Calculated properties

BaAg3S3 (space group P63/m) by r2SCAN+rVV10 -> ε<sub>2</sub>^inter(0.5 eV) 13, ε<sub>2</sub>^inter(0.75 eV) 10, ε<sub>2</sub>^inter(1 eV) 7.3, ε<sub>2</sub>^inter(1.25 eV) 2.4, ε<sub>2</sub>^inter(1.5 eV) 0.52, ε<sub>2</sub>^inter(2 eV) 0.37
Sc<sub>3</sub>Ru<sub>2</sub>RhSn<sub>3</sub> (space group P-62m, #189) by DFT (r2SCAN) -> ε<sub>2</sub>^inter(3 eV) 16, ε<sub>2</sub>^inter(5 eV) 11
CrCo<sub>2</sub>Zn<sub>2</sub> (space group I4/mmm, #139) by DFT (r2SCAN) -> ε<sub>2</sub>^inter(3 eV) 24, ε<sub>2</sub>^inter(5 eV) 8.4
La4P3Se (space group Cmmm) by r2SCAN+rVV10 -> ε<sub>2</sub>^inter(0.5 eV) 1.6, ε<sub>2</sub>^inter(0.75 eV) 0.36, ε<sub>2</sub>^inter(1 eV) 0.19, ε<sub>2</sub>^inter(1.25 eV) 0.34, ε<sub>2</sub>^inter(1.5 eV) 1.3, ε<sub>2</sub>^inter(2 eV) 5.2
NbRuGe (space group P-62m, #189) by DFT (r2SCAN) -> ε<sub>2</sub>^inter(0.5 eV) 68, ε<sub>2</sub>^inter(0.75 eV) 57, ε<sub>2</sub>^inter(1 eV) 37, ε<sub>2</sub>^inter(1.25 eV) 29, ε<sub>2</sub>^inter(1.5 eV) 28, ε<sub>2</sub>^inter(2 eV) 34
U<sub>2</sub>Ru<sub>3</sub>Be (space group R-3m, #166) by DFT (r2SCAN) -> ε<sub>2</sub>^inter(0.5 eV) 94, ε<sub>2</sub>^inter(0.75 eV) 72, ε<sub>2</sub>^inter(1 eV) 70, ε<sub>2</sub>^inter(1.25 eV) 59, ε<sub>2</sub>^inter(1.5 eV) 50, ε<sub>2</sub>^inter(2 eV) 39
ScCo2SiC (space group Cmcm) by DFT (r2SCAN) -> ε<sub>2</sub>^inter(3 eV) 13, ε<sub>2</sub>^inter(5 eV) 9.4
Ni<sub>2</sub>AuGa<sub>2</sub> (space group P4/mbm, #127) by DFT (r2SCAN) -> ε<sub>2</sub>^inter(3 eV) 12, ε<sub>2</sub>^inter(5 eV) 11
ScCuAuIn (space group F-43m, #216) by DFT (r2SCAN) -> ε<sub>2</sub>^inter(0.5 eV) 13, ε<sub>2</sub>^inter(0.75 eV) 17, ε<sub>2</sub>^inter(1 eV) 17, ε<sub>2</sub>^inter(1.25 eV) 34, ε<sub>2</sub>^inter(1.5 eV) 28, ε<sub>2</sub>^inter(2 eV) 16
Hf<sub>3</sub>Ir<sub>2</sub>Zn (space group Cmmm, #65) by DFT (r2SCAN) -> ε<sub>2</sub>^inter(0.5 eV) 34, ε<sub>2</sub>^inter(0.75 eV) 26, ε<sub>2</sub>^inter(1 eV) 27, ε<sub>2</sub>^inter(1.25 eV) 31, ε<sub>2</sub>^inter(1.5 eV) 30, ε<sub>2</sub>^inter(2 eV) 22
Ti3Nb3Ir2 (space group R32) by DFT (r2SCAN) -> ε<sub>2</sub>^inter(0.5 eV) 114, ε<sub>2</sub>^inter(0.75 eV) 62, ε<sub>2</sub>^inter(1 eV) 52, ε<sub>2</sub>^inter(1.25 eV) 48, ε<sub>2</sub>^inter(1.5 eV) 45, ε<sub>2</sub>^inter(2 eV) 33
Sr2CaZn6 (space group P6/mmm) by DFT (r2SCAN) -> ε<sub>2</sub>^inter(3 eV) 3.4, ε<sub>2</sub>^inter(5 eV) 3.7
Ti<sub>2</sub>VAl (space group P4/mmm, #123) by DFT (r2SCAN) -> ε<sub>2</sub>^inter(0.5 eV) 43, ε<sub>2</sub>^inter(0.75 eV) 34, ε<sub>2</sub>^inter(1 eV) 29, ε<sub>2</sub>^inter(1.25 eV) 25, ε<sub>2</sub>^inter(1.5 eV) 24, ε<sub>2</sub>^inter(2 eV) 26
Ba<sub>3</sub>Pd<sub>2</sub>As<sub>3</sub> (space group Cmcm, #63) by r2SCAN+rVV10 -> ε<sub>2</sub>^inter(3 eV) 9.1, ε<sub>2</sub>^inter(5 eV) 7.4
YCu<sub>2</sub>Sb<sub>2</sub>O<sub>4</sub>Se<sub>2</sub> (space group I4/mmm, #139) by r2SCAN+rVV10 -> ε<sub>2</sub>^inter(3 eV) 4.9, ε<sub>2</sub>^inter(5 eV) 5.8
Ba2PtSn3 (space group Fmmm) by DFT (r2SCAN) -> ε<sub>2</sub>^inter(0.5 eV) 28, ε<sub>2</sub>^inter(0.75 eV) 19, ε<sub>2</sub>^inter(1 eV) 22, ε<sub>2</sub>^inter(1.25 eV) 19, ε<sub>2</sub>^inter(1.5 eV) 15, ε<sub>2</sub>^inter(2 eV) 11
Li<sub>2</sub>AuIn (space group F-43m, #216) by DFT (r2SCAN) -> ε<sub>2</sub>^inter(0.5 eV) 15, ε<sub>2</sub>^inter(0.75 eV) 34, ε<sub>2</sub>^inter(1 eV) 28, ε<sub>2</sub>^inter(1.25 eV) 11, ε<sub>2</sub>^inter(1.5 eV) 5.7, ε<sub>2</sub>^inter(2 eV) 2.3
V4GeC2 (space group R-3m) by DFT (r2SCAN) -> ε<sub>2</sub>^inter(0.5 eV) 64, ε<sub>2</sub>^inter(0.75 eV) 41, ε<sub>2</sub>^inter(1 eV) 37, ε<sub>2</sub>^inter(1.25 eV) 34, ε<sub>2</sub>^inter(1.5 eV) 34, ε<sub>2</sub>^inter(2 eV) 29
Ta<sub>4</sub>InAlC<sub>2</sub> (space group P-6m2, #187) by DFT (r2SCAN) -> ε<sub>2</sub>^inter(3 eV) 18, ε<sub>2</sub>^inter(5 eV) 9.6
Ba<sub>2</sub>Pd<sub>3</sub>AuSn<sub>4</sub> (space group P-4m2, #115) by DFT (r2SCAN) -> ε<sub>2</sub>^inter(3 eV) 5.2, ε<sub>2</sub>^inter(5 eV) 6.4
Ba<sub>2</sub>NiAuN (space group P4/mmm, #123) by DFT (r2SCAN) -> ε<sub>2</sub>^inter(0.5 eV) 30, ε<sub>2</sub>^inter(0.75 eV) 22, ε<sub>2</sub>^inter(1 eV) 18, ε<sub>2</sub>^inter(1.25 eV) 12, ε<sub>2</sub>^inter(1.5 eV) 8.8, ε<sub>2</sub>^inter(2 eV) 5.6
Zr8ZnC4 (space group I4/m) by DFT (r2SCAN) -> ε<sub>2</sub>^inter(3 eV) 11, ε<sub>2</sub>^inter(5 eV) 9.9
Nb<sub>6</sub>VMo (space group I4/mmm, #139) by DFT (r2SCAN) -> ε<sub>2</sub>^inter(3 eV) 19, ε<sub>2</sub>^inter(5 eV) 18
Sm<sub>3</sub>Rh<sub>2</sub> (space group R-3, #148) by DFT (r2SCAN) -> ε<sub>2</sub>^inter(0.5 eV) 78, ε<sub>2</sub>^inter(0.75 eV) 43, ε<sub>2</sub>^inter(1 eV) 32, ε<sub>2</sub>^inter(1.25 eV) 31, ε<sub>2</sub>^inter(1.5 eV) 25, ε<sub>2</sub>^inter(2 eV) 27